compound; symmetry; system; theory; result
ZnBeSi2As4; I-4; -; PBEsol; "directionally averaged hole effective mass (harmonic mean) 0.202 m0; G_H 50.49 GPa; aggregate Young's modulus Y (VRH) 124.7 GPa; C11 125.9 GPa; C12 53.66 GPa; C13 54.95 GPa"
InTe; R-3m; nanosheet, 1 layer; rVV10; directionally averaged hole effective mass (harmonic mean) 3.123 m0